Within LAK + a wind-force scattering model, the hop of a single Ge impurity into an adjacent Ru vacancy in Ru (elemental ruthenium) in P63/mmc (d = 2.64 Å, Δ(x, y, z) = (0.33, 0.67, 0.5) in fractional coordinates) (remark: the same calculation in r2SCAN missed its lab check; its sign is often wrong in transition metals) is found to have an electromigration wind-force coefficient K, Z*_wind × ρ, with j parallel to the jump vector (negative = force in the direction of electron flow) of 85 μΩ cm.